Formula & System & Theory & Remark & Fermi-contact hyperfine coupling a for silicon-29 [MHz] & A_dip(²⁹Si) (A∥ = A_iso + 2A_dip) [MHz] \\
\hline
elemental silicon-I & Cu_i–Sn_Si pair, charge 0, spin 1/2, about C2v symmetry, nucleus: Si with 4 Si at 2.36 Å, 4.71 Å from the atom with the most spin, mean of 2 alike & DD-PBE0 on HSE06 geometries & probably depends on the cell's size; the isotropic part lacks core polarization & -28.1 & -0.33 \\
4H-carborundum & Ti_Si–F_C pair, 4H polytype, charge 0, spin 1/2, on the hexagonal site of Si and the quasi-cubic site of C, about Cs symmetry, nucleus: Si with 4 C at 1.88 to 1.90 Å, 5.21 Å from the atom with the most spin, mean of 2 alike & PBEsol on HSE06 geometries & the isotropic part lacks core polarization & -21.8 & -1.41 \\